Simulation summary

PBEsol on HSE06 geometries predicts that a Re atom occupying an Al lattice site in α-Al2O3 (charge -1, spin 1/2, about C1 symmetry, nucleus: Al with 6 O at 1.81 to 1.99 Å, 3.51 Å from the atom with the most spin) (remark: the isotropic part lacks core polarization) has an isotropic ²⁷Al hyperfine coupling a of 7.59 MHz and an axial ²⁷Al hyperfine coupling b (A∥ = a + 2b) of 0.81 MHz.
HSE gives Hf on Al's site next to a vacancy of N in wurtzite AlN in P63mc (charge +1, spin 1/2, about Cs symmetry, nucleus: Al with 4 N at 1.87 to 1.90 Å, 5.34 Å from the atom with the most spin, mean of 2 alike) (remark: rough, as it's sensitive to the k-mesh; the isotropic part lacks core polarization) an isotropic ²⁷Al hyperfine coupling a of 10.7 MHz and an axial ²⁷Al hyperfine coupling b (A∥ = a + 2b) of 1.58 MHz.